Computed values

| crystal | space group | case | method | remark | result |
|---|---|---|---|---|---|
| zinc-blende GaAs | F-43m | Mg on Ga's site next to O on As's site, charge 0, atom: Mg with 1 O at 2.00 Å and 3 As at 2.60 to 2.64 Å, part of the defect | r²SCAN ΔSCF | such values missed their lab check, which had only other elements; one k-point can split like atoms by about 0.3 eV; the frozen core may make Mg's shifts 10 to 20% too large | ΔE$_{B}$(Mg 2p) relative to Mg_Ga (q = -1) 1.08 eV; initial-state component of the Mg 2p XPS chemical shift, referenced to magnesium substituting for gallium in the -1 charge state 0.83 eV; final-state component of the Mg 2p CLS (vs. Mg_Ga with q = -1) 0.25 eV |
| β-Ga$_{2}$O$_{3}$ | C2/m | $\mathrm{Cl_{O}}$–$\mathrm{Mg_{Ga}}$ complex, charge 0, on the Ga site with 6 O at 1.94 to 2.07 Å and the O site with 3 Ga at 1.84 to 1.94 Å, atom: Mg with 5 O at 1.96 to 2.14 Å and 1 Cl at 2.40 Å, part of the defect | HSE06 ΔSCF on r²SCAN geometries | such values missed their lab check, which had only other elements; the frozen core may make Mg's shifts 10 to 20% too large | ΔE$_{B}$(Mg 2p) relative to Mg_Ga (q = -1) 0.67 eV |
| zinc-blende InP | F-43m | $\mathrm{Mg_{In}}$–$\mathrm{S_{P}}$ complex, charge 0, atom: Mg with 3 P at 2.50 Å and 1 S at 2.53 Å, part of the defect | HSE06 ΔSCF on r²SCAN geometries | such values missed their lab check, which had only other elements; one k-point can split like atoms by about 0.3 eV; the frozen core may make Mg's shifts 10 to 20% too large | ΔE$_{B}$(Mg 2p) relative to Mg_In (q = -1) 0.71 eV |
| 4H-SiC | - | $\mathrm{Mg_{Si}}$–$\mathrm{Va_{C}}$ complex, 4H polytype, charge 0, on the C site with 4 Si at 1.88 to 1.90 Å and the Si site with 4 C at 1.88 to 1.89 Å, atom: Mg with 3 C at 2.08 to 2.10 Å, part of the defect | PBEsol ΔSCF on r²SCAN geometries | such values missed their lab check, which had only other elements; the frozen core may make Mg's shifts 10 to 20% too large | ΔE$_{B}$(Mg 2p) relative to Mg_Si (q = -2) 1.61 eV |
| cubic diamond (C) | - | $\mathrm{Ge_{C}}$–$\mathrm{Mg_{C}}$ complex, charge 0, atom: Mg with 9 C at 1.83 to 2.12 Å and 1 Ge at 2.22 Å, part of the defect | r²SCAN ΔSCF | such values missed their lab check, which had only other elements; one k-point can split like atoms by about 0.3 eV; the frozen core may make Mg's shifts 10 to 20% too large | ΔE$_{B}$(Mg 2p) relative to Mg_C (q = -2) 4.71 eV; initial-state component of the Mg 2p XPS chemical shift, referenced to magnesium substituting for carbon in the -2 charge state 4.60 eV; final-state component of the Mg 2p CLS (vs. Mg_C with q = -2) 0.11 eV |
| MgO | Fm-3m | F on O's site next to F on O's site, charge 0, atom: Mg with 5 O at 2.07 to 2.14 Å and 1 F at 2.09 Å, 2.1 Å from the defect | PBEsol ΔSCF on r²SCAN geometries | such values missed their lab check, which had only other elements; the frozen core may make Mg's shifts 10 to 20% too large; less sure, as charge may have moved towards the hole | change in magnesium 2p binding energy from its perfect-crystal value 0.10 eV |
| h-BN | - | $\mathrm{Mg_{B}}$–$\mathrm{Mg_{B}}$ complex, at the measured lattice, charge -2, atom: Mg with 4 N at 1.92 to 2.15 Å, part of the defect | PBEsol ΔSCF on r²SCAN geometries | such values missed their lab check, which had only other elements; the frozen core may make Mg's shifts 10 to 20% too large | ΔE$_{B}$(Mg 2p) relative to Mg_B (q = -1) 0.19 eV |